DFT results

Task: estimate the DFT (r2SCAN) result for diffusion of the substitutional Mn–V_Al complex along the [1-10]-axis Σ3 (112) symmetric tilt grain boundary of IrAl (CsCl type) (remark: not checked against measurements).
Answer: migration barrier along [1-10] 2.40 eV, migration barrier along [11-1] 3.44 eV, lowest-direction migration energy relative to bulk -0.73 eV and migration barrier in the easiest direction minus the bulk's, plus the segregation energy -0.26 eV